Calculated properties

At the PBEsol level, Sr2LaCu in P4mm shows a volume per atom of 35.0 A^3/atom.
At the PBEsol+D3(BJ)-ATM level, K3H2F in P-3m1, No. 164 shows a volume per atom of 19.5 A^3/atom.
According to PET-MAD-S 1.6 (machine-learned potential), Mg3Zr2 in R-3m (+3% biaxial strain in the (0001) plane) has a volume per atom of 24.4 A^3/atom.
According to PBEsol+U, Cd2Cu2SiGe in P-6m2 has a volume per atom of 16.9 A^3/atom.